When the neutral Pt vacancy in Pt₂Pd₈Bi (#2) (33-atom simulation cell, with respect to the elemental phases) is calculated with hybrid DFT (HSE06) (remark: doubtful: it includes the strain energy of another functional's geometry), the E_f is 1.5 eV. When AuZn₄Ga (#123) is calculated with PET-OMat-S (machine-learned potential), the mean atomic volume is 16 Å³ per atom. We ran DFT-PBEsol on Y₃Cu₄Zn₂(110) surface (#12) (11.6 Å thick) and found that its surface energy is 1.4 J m-2. When Sn substituting for As in Na2RaAs2 (I4/mmm) (1 in 18) is calculated with DFT-PBEsol, the ΔE_sub is 0.8 eV. We ran PET-OMat-S (machine-learned potential) on Ru₂RhCo₅ (#156) and found that its heat of formation is 0.1 eV/atom. We ran DFT (r2SCAN) on YHfP₂ (#166) and found that its a is 3.827 Å, its lattice parameter c is 18.97 Å, its mass density is 6.820 g cm⁻³, its average nearest-neighbor distance ⟨dNN⟩ is 2.683 Å and its shortest nearest-neighbor distance is 2.648 Å. We ran hybrid DFT (HSE06) on CaAuP(112̄0) surface (#194) (8.5 Å thick) and found that its electron affinity χ is 2.9 eV. When Ca₅Au₄Ge(101) surface (#123) (10.4 Å thick) is calculated with hybrid DFT (HSE06), the electron work function is 3.3 eV.